At the SevenNet-l3i5 (machine-learned potential) level, Ag substituting for Pd in TiPdSi in Pnma (1 in 8) shows a substitution energy of 1.63 eV. According to r²SCAN, Ga on the Cd site (next to 4 S) in trigonal CdZn<sub>3</sub>S<sub>3</sub>Se in P3m1 (1 in 8) has a substitution energy of 1.18 eV. At the r²SCAN level, Ta on the Nb site (site 1 of 2) in trigonal ZrNb<sub>2</sub>WN<sub>4</sub> in P3m1 (1 in 8) shows a substitution energy of 0.07 eV. At the rMS-RPBEl level, Rh on the Pt site (site 2 of 2) in monoclinic HfSnPt<sub>2</sub>Se<sub>8</sub> in P2/m (1 in 4) (remark: doubtful: it includes the strain energy of another functional's geometry) shows a substitution energy of 0.20 eV. According to r2SCAN+D3(BJ)-ATM, Au on the Nb site (site 1 of 2) in beta-bismuth orthoniobate (1 in 4) has a substitution energy of 11.35 eV. According to PBEsol, Sb substituting for Si (4-fold site) in PuPt2Si2 in Cmme (1 in 12) (remark: not the ground state) has a substitution energy of 1.56 eV. At the N12 level, B on the S site in tetragonal Co<sub>2</sub>AgS<sub>4</sub> in I4<sub>1</sub>/amd (1 in 16) (remark: doubtful: it includes the strain energy of another functional's geometry) shows a substitution energy of 2.03 eV. According to PET-OMAD-S (machine-learned potential), Na on the K site in monoclinic KCNSe in P2<sub>1</sub>/c (1 in 8) has a substitution energy of 0.40 eV. At the r2SCAN+SOC level, Ge on the Sn site in orthorhombic La<sub>5</sub>AuSn<sub>2</sub> in Pbam (1 in 8) (remark: doubtful: it includes the strain energy of another functional's geometry) shows a substitution energy of 0.15 eV. At the PBEsol level, Ir on the Co site (12-fold site) in hexagonal Co<sub>2</sub>Al<sub>5</sub> in P6<sub>3</sub>/mmc (1 in 8) shows a substitution energy of -0.89 eV. According to HSE06, Mn on the Ti site (next to 4 Pd and 4 Ti) in cubic Ti<sub>2</sub>PdZn in F-43m (1 in 16) has a substitution energy of 0.24 eV. At the HSE06 level, W substituting for V in Hf2Nb2VC5 in R3m (1 in 4) shows a substitution energy of 0.69 eV. At the HSE06 level, Cd substituting for In (6-fold site) in In3S4 in I41/amd (1 in 12) (remark: doubtful: it includes the strain energy of another functional's geometry) shows a substitution energy of -0.95 eV. According to PBEsol, Pt on the Au site (9-fold site) in tetragonal BaAu<sub>3</sub>Si in I4mm (1 in 15) has a substitution energy of -0.19 eV. According to SevenNet-l3i5 (machine-learned potential), Mn on the Ni site in hexagonal LaNi<sub>2</sub>Ag<sub>3</sub> in P6/mmm (1 in 12) has a substitution energy of 0.50 eV. According to MACE-MPA-0 (machine-learned potential), Bi substituting for Hg (site 1 of 2) in AgHg2BSe4 in I-4 (1 in 8) has a substitution energy of 0.30 eV.